Simulation summary

At the DFT-HSE06 level, substitutional Si on the O site in monoclinic hafnium oxide (4e Wyckoff site with mixed coordination by hafnium (3) and oxygen (1), ⟨d⟩ = 2.19 Å over all neighbours) shows a closest silicon–hafnium distance, charge state -4 of 2.43 Å and a Si dopant offset from the lattice site at q = -4 of 1.32 Å.